We ran rev-vdW-DF2 on SiH2 adsorbed on the Mo (110) facet and found that its Bader net charge Q_ads is -0.45 e, its ΔΦ (after minus before adsorption) at one adsorbate per 1.12 nm² is -0.04 eV and its highest harmonic vibrational frequency of the adsorbate is 2112 cm⁻¹.